Computed values

Si at the Σ5 symmetric tilt grain boundary on the (310) plane with [001] tilt axis in fcc Cu (one Cu atom replaced by solute per 0.81 nm² of GB, 1.1 Å from the boundary plane) was studied in r2SCAN (remark: this method missed its lab check), where its segregation energy relative to a substitutional site in bulk Cu (negative = favorable segregation) equals -0.33 eV.
Sn at the Cu(111)/B1-TaN(111) CSL interface (Ta termination) (areal solute density 1/0.72 nm⁻², commensurate 13:9 surface cells, θ = 13.9°, ε(TaN) = -2.3%, -2.3%) was studied in RPBE (remark: not checked against measurements; an idealized interface, with no sites tried inside the TaN; the partner has distorted), where its segregation energy at the most stable site, relative to a substitutional site in bulk Cu (negative = favorable segregation) equals -0.42 eV.
Ta at the Cu(111)/TiN(111) coincidence interface with Ti-terminated TiN (areal solute density 1/0.66 nm⁻², commensurate 4:3 surface cells, θ = 30°, ε(TiN) = -2.4%, -2.4%) was studied in PBEsol (remark: not checked against measurements; an idealized interface, with no sites tried inside the TiN), where its segregation energy at the most stable site, relative to a substitutional site in bulk Cu (negative = favorable segregation) equals -0.42 eV.
Within r2SCAN, interfacial Si at coincident Cu(111)/Ru(0001) (substituting on the most compressed Cu site, one solute atom per 0.72 nm², matched at 13:12 surface cells, rotated by 16.1°, Ru strained by -2.7% and -2.7%) (remark: not checked against measurements; an idealized interface, with no sites tried inside the Ru) is found to have a segregation energy relative to a substitutional site in bulk Cu (negative = favorable segregation) of 0.00 eV.
Bi at the Cu(111)/bilayer graphene coincidence interface (area per solute 0.66 nm², commensurate at 12:13 surface cells, twist angle of 16.1°, in-plane strains of -1.5% and -1.5% in the graphene) was studied in r²SCAN+rVV10 (remark: not checked against measurements; an idealized interface, with no sites tried inside the graphene), where its segregation energy at the most stable site, relative to a substitutional site in bulk Cu (negative = favorable segregation) equals -2.20 eV.
Ru at the coincidence heterointerface of Cu(111) on Si-terminated 3C-SiC(111) (areal solute density 1/0.72 nm⁻², commensurate 13:9 surface cells, θ = 13.9°, ε(SiC) = -1.4%, -1.4%) was studied in PBEsol (remark: not checked against measurements; an idealized interface, with no sites tried inside the SiC), where its segregation energy at the most stable site, relative to a substitutional site in bulk Cu (negative = favorable segregation) equals -0.99 eV.